Simulation summary

CdSnAs2 (P-4m2), neutral Cd vacancy, 32-atom cell | PBEsol (remark: doubtful) | net μ_spin per cell 0.352 μ_B | maximum local spin moment 0.024 μ_B
HfNbSnS6 (P312, #149), free-standing 2D crystal, 2 monolayers | HSEsol (remark: doubtful: the k-mesh, or the interpolation on it, may be too coarse) | workfunction 5.9 eV
RbTlIn2Cl4 (P2/m, #10) | RS-DDH | calculated width of the largest electronic gap close to EF 3.765 eV | calculated energy of the lowest unoccupied state relative to the highest occupied state 3.765 eV
Ti2AlN (P63/mmc), As substituting for Al, 1 in 8 | r2SCAN | substitution energy E_sub -0.1 eV
TiTaW4 (Cmmm, #65) | rev-vdW-DF2 | electronic DOS in a window of about ±0.4 eV centered on the Fermi energy 0.708 states/eV per atom
RuIr3Si2 (Pmc21, #26), Au_{Ir} center (next to 6 Ir, 2 Ru and 5 Si), on 1 of 12 sublattice sites | PBEsol | electronic DOS in a window of about ±0.4 eV centered on the Fermi energy 0.506 states/eV per atom
CaLaCuGa (F-43m), (110) surface, 10.2 Å film | r2SCAN | γ_surf 0.8 J m-2
Sb2S3 (P21/m) | r²SCAN+D3(BJ) | E_form -0.3 eV/atom [experimental value: Sb2S3 (orthorhombic, Pnma): formation enthalpy -158 kJ/mol]
La2Sb (I4/mmm), (100) surface, 4.6 Å film | WC | workfunction 1.9 eV
TaPt14Cu (P4/mmm, #123) | r2SCAN | E_form -0.2 eV/atom
NiCu8Ga6 (R-3, #148), (0001) surface plane, d_slab = 9.9 Å | HSE06 | workfunction 4.2 eV
Ta7Ir6 (R-3m, #166), (10-11) surface plane, d_slab = 8.9 Å | HSE06 (remark: doubtful: it includes the strain energy of another functional's geometry) | γ_surf 3.0 J m-2